[r²SCAN] alpha-quartz SiO₂, phosphorus-nitrogen pair (P_Si–N_O), charge +1, C1 symmetry, atom: the defect's N, with 1 P and 1 Si as neighbours: bond angle P-N-Si = 137 degrees